First-principles data

HSE06 gives BiCd4O10B3 (Cm) a calculated lowest direct bandgap of 4.20 eV, a calculated band gap in the presence of spin-orbit coupling of 3.35 eV and a calculated minimum direct band gap with spin-orbit coupling of 3.88 eV.